When the (11-20) facet of hexagonal AgGeSc in P-6m2 (d_slab = 6.5 Å) is calculated with HSE06 (remark: doubtful: it includes the strain energy of another functional's geometry), the surface energy σ is 1.26 J m-2.
We ran PBEsol on the (1 1 0) facet of tetragonal AuGeLa2 in P4/mmm (d_slab = 10.3 Å) and found that its surface energy σ is 0.82 J m-2.
When monoclinic HfO4V in P2/c is calculated with MACE-MPA-0 (machine-learned potential), the isotropic shear modulus μ (Hill approximation) is 78.63 GPa, the isotropic Young's modulus in the Voigt–Reuss–Hill (VRH) scheme is 202.9 GPa, the VRH Poisson's ratio is 0.290, the longitudinal acoustic velocity (polycrystalline average) is 5.917 km s⁻¹, the polycrystalline transverse sound velocity is 3.217 km s⁻¹ and the Debye temperature derived from elastic moduli is 485.1 K.
When MgHfZn2 in P4/mmm is calculated with GAM, the average volume per atom is 18.2 Å3/atom.
When a neutral Se-on-Mn antisite defect (Se_Mn) (7-fold site) in rhombohedral MnSe in R-3m (24-atom supercell) is calculated with HSE06 (remark: not the ground state), the net magnetic moment of the simulation cell (spin only) is 51 μB and the highest spin moment of any atom is 4.564 μB.
When Mg3Au2Zn2 in Cmmm is calculated with optPBE-vdW, the average volume per atom is 17.9 Å3/atom.
When a neutral In-site vacancy (V_In) (next to 12 Cu, 3 Hf and 1 In) in triclinic Cu8HfIn3 in P1 (36-atom supercell) is calculated with r2SCAN, the mean outward relaxation of the nearest neighbours around the defect is -0.075 Å and the max. displacement of host atoms is 0.624 Å.
When a Cd dopant on an In site (Cd_In) in tetragonal HfInMg2 in P4/mmm (on 1 of 8 sublattice sites) is calculated with HSE06, the substitutional energy is 0.57 eV.
We ran HSE06 on a (100) film of BaGe3Pd (approximately 9 Å thick, with Pt on the outermost Pd sites) and found that its E_vac − E_F is 3.85 eV.
When trigonal Co2N in P-31m is calculated with r2SCAN, the formation energy is 0.20 eV per atom.
When tetragonal Ru3Si2W in P4/mmm is calculated with PET-OMat-S (machine-learned potential), the average volume per atom is 13.4 Å3/atom.
We ran rVV10 on a sheet of monoclinic ordered Hf0.5Zr0.25Ti0.25Te2 in C2/m (1L nanosheet) and found that its E_vac − E_F is 4.93 eV.
We ran SG4 on a Sc dopant on a La site (Sc_La) in rhombohedral LaO12Sb5 in R-3m (on 1 of 4 sublattice sites) and found that its substitutional energy is 2.52 eV.
We ran PBEsol on tetragonal Ga4V2Zr in I4/mmm and found that its density of states within about 0.2 eV of the Fermi energy is 0.352 states/eV per atom.
We ran EAM (force field) on trigonal Co9MoTa2 in P-3m1 (remark: without LO-TO splitting) and found that its ω_max(Γ) is 292 cm-1.
When the (110) surface of La4AgAl in P4/mmm (10.9 Å film) is calculated with r2SCAN, the surface energy σ is 0.75 J m-2.
When A15 AuZr3 is calculated with optB88-vdW, the density of states within about 0.4 eV of the Fermi energy is 1.070 states/eV per atom.
When hexagonal Al5Ba3 in P63/mmc is calculated with r2SCAN+SOC, the density of states within about 0.4 eV of the Fermi energy is 0.428 states/eV per atom.
When the (10-10) facet of trigonal IrO6Ru2 in P-3m1 (d_slab = 11.9 Å) is calculated with PBEsol, the density of states within about 0.2 eV of the Fermi energy is 0.435 states/eV per atom.
We ran LDA on the (11-20) facet of wurtsalt N2ZnZr (d_slab = 8.2 Å) (remark: doubtful: it includes the strain energy of another functional's geometry) and found that its surface energy σ is 1.74 J m-2.
We ran BEEF-vdW on the (11-20) facet of rhombohedral F6GeSr in R-3m (d_slab = 10.7 Å) (remark: doubtful: it includes the strain energy of another functional's geometry) and found that its surface energy σ is 0.22 J m-2.
We ran HSE06 on the (010) surface of Nb3Pd in Cmmm (6.6 Å film) and found that its calculated energy gap is 0.00 eV.
When monoclinic BaGeNiSi in Pm is calculated with r2SCAN, the average volume per atom is 21.1 Å3/atom.
We ran HSE03 on a neutral Ca-on-Zn antisite in CaZnGa3 in I-4m2 (25-atom cell) and found that its density of states within about 0.4 eV of the Fermi energy is 0.206 states/eV per atom.
When the (10-10) facet of hexagonal MoSiTa in P-62m (d_slab = 17.9 Å) is calculated with v2-sregTM, the E_vac − E_F is 4.54 eV.
We ran SCAN on orthorhombic As9Cs2Mg12Rb in Cmmm (remark: doubtful: it includes the strain energy of another functional's geometry) and found that its formation energy is -0.78 eV per atom.
We ran HSE06 on the (1 0 0) facet of tetragonal AlCaCu in I4/mmm (d_slab = 4.3 Å) (remark: doubtful) and found that its electron affinity is 2.84 eV.
We ran HSE06 on a neutral Sc-on-Y antisite defect (Sc_Y) in monoclinic Sc4Y in C2/m (Y-rich limit, 30-atom supercell) (remark: doubtful: it includes the strain energy of another functional's geometry) and found that its E_f is -0.22 eV.
We ran HSE06 on orthorhombic ordered Cd0.8Zn0.2Se0.4Te0.6 in Imm2 and found that its calculated min. direct gap is 1.373 eV.
When monoclinic C4In3S4Sc5 in Cm is calculated with PBEsol, the alloy formation enthalpy from the R-3m parent compounds Sc2CS and In2CS is 24.25 meV/atom.
When the (101) surface of Hf3Mn2Ir in P4/mmm (12.0 Å film) is calculated with PBEsol, the surface energy σ is 2.49 J m-2.
We ran PET-OMat-S (machine-learned potential) on hexagonal AgAl3Ge2Y3 in P-62m and found that its c44 is 62.50 GPa, its VRH Poisson's ratio is 0.277, its longitudinal acoustic velocity (polycrystalline average) is 4.986 km s⁻¹, its polycrystalline transverse sound velocity is 2.768 km s⁻¹ and its Debye temperature derived from elastic moduli is 335.1 K.